Formula  Space group  Functional  Remark  Magnetic moment [μB per atom]
monoclinic LaPO₄  -  r2SCAN+rVV10  -  0.00
Y4SiTe3  Cmmm  r2SCAN+rVV10  -  0.00
Nb₃S₅  P1  r2SCAN+rVV10  -  0.00
Sm₂BiO₂  I4/mmm  r2SCAN meta-GGA  4f moments left out  0.00
TbCuO₂  R3̄m  r2SCAN meta-GGA  4f moments left out  0.00
Lu₈Bi₇SbO₃₂  C2  r2SCANh  -  0.00
Mg3In5  I4/mmm  r2SCAN meta-GGA  -  0.00
K(HF)(H2PO4)  P21/c  r2SCAN meta-GGA  -  0.00
Zr₄TaC₅  I4/mmm  r2SCAN meta-GGA  -  0.00
Bi₈ScIr₇O₃₂  P1  r2SCANh  the magnetic order is undecided  0.05
Ag₁₆CuIn₁₅Te₂₄Se₈  P1  r2SCAN+rVV10  the magnetic order is undecided  0.01
Sc₈CS₄  R3̄m  r2SCAN meta-GGA  -  0.00